formula	case	method	remark	shortest bond length Cl-W (to the surface) [Å]	longest bond length Cl-W (to the surface) [Å]	height above the adsorbate-free surface's top heavy atom [Å]
bare W(110)	Cl atom (bonded to 3 W of the surface) of reacted TaCl5 (split into Cl4Ta (on W) and Cl (on W)), coverage 0.88 per nm²	r2SCAN+rVV10	other products may be lower	2.48	2.59	1.9